Computed values

| formula | space group | system | method | remark | initial-state chemical shift of the scandium 2p binding energy for one atom 1.5 Å from the centre of the defect, referenced to the perfect lattice [eV] | initial-state chemical shift of the scandium 2p binding energy for one atom 2.5 Å from the centre of the defect, referenced to the perfect lattice [eV] | initial-state chemical shift of the scandium 2p binding energy for one atom 2.6 Å from the centre of the defect, referenced to the perfect lattice [eV] | initial-state chemical shift of the scandium 2p binding energy for one atom 3.0 Å from the centre of the defect, referenced to the perfect lattice [eV] | initial-state chemical shift of the scandium 2p binding energy for one atom 3.1 Å from the centre of the defect, referenced to the perfect lattice [eV] | initial-state chemical shift of the scandium 2p binding energy for one atom 3.7 Å from the centre of the defect, referenced to the perfect lattice [eV] |
|---|---|---|---|---|---|---|---|---|---|---|
| cubic scandium oxide | Ia-3 | F on the O site paired with F on the O site, in the q = 0 charge state | DFT (r2SCAN) | such values missed their lab check, which had only other elements | -0.09 | 0.29 | -0.28 | 0.27 | -0.29 | 0.08 |